DFT results

Calculations on Rh(CH2CHCH2)(CO)2* + O* → Rh(CO)2* + CH2CH(CH2)O* on Rh(211) with rev-vdW-DF2 (remark: a lower path, on which other bonds change too, may exist) yield a Rh-C distance in the transition state (breaking bond) of 3.04 Å, a C-O distance in the transition state (forming bond) of 1.85 Å, a magnitude of the transition state's imaginary frequency (rigid slab) of 345 cm-1, a net Bader charge on the adsorbate in the transition state of -1.04 e and a zero-point correction to the forward barrier of -0.05 eV.
With r2SCAN, we obtain for an O atom (bonded to 2 Ga and 1 Zn; 3.05 Å from the defect) at an O vacancy holding two H (charge +2; as one H on metal and a hydroxyl; the missing O was bonded to 3 Ga; nearest metals Ga at 1.6 Å, Ga at 2.0 Å, Ga at 2.3 Å, Zn at 3.1 Å and Ga at 3.2 Å) in amorphous GaZnO_x (Ga/Zn = 2/1) (remark: such values missed their lab check; a learned potential made the glass) a quadrupole coupling C_Q of ¹⁷O of 4.67 MHz and a field-gradient asymmetry η of 0.23.
With r2SCAN, we obtain for a Ga atom (bonded to 4 O; 3.55 Å from the defect) at an O vacancy holding two H (charge +2; as one H on metal and a hydroxyl; the missing O was bonded to 2 Ga and 1 Zn; nearest metals Ga at 2.0 Å, Zn at 2.1 Å, Ga at 2.5 Å, Ga at 3.1 Å and In at 3.4 Å) in amorphous InGaZnO4 (remark: not checked against measurements; a learned potential made the glass; without the cell's charged background, about 0.2 eV higher per unit of positive charge; with the core hole its sign may differ) an initial-state Ga 1s binding-energy shift (relative to its element's mean in the defect-free film) of -0.06 eV and an initial-state Ga 1s binding-energy shift (relative to the same atom without the defect) of 0.11 eV.
Calculations on a surface Ru atom (bonded to 9 Ru, and to C of the adsorbate; level with the adsorbate-free surface's top heavy atom) beside intact adsorbed HCHO on bare Ru(0001) (coverage 0.99 per nm²) with PBEsol ΔSCF on r²SCAN+rVV10 geometries yield a core-level Ru 3d5/2 binding energy (from the Fermi level, calibrated to one measured line) of 279.61 eV and a core-level Ru 3d5/2 binding-energy shift (relative to the substrate's own line) of -0.38 eV.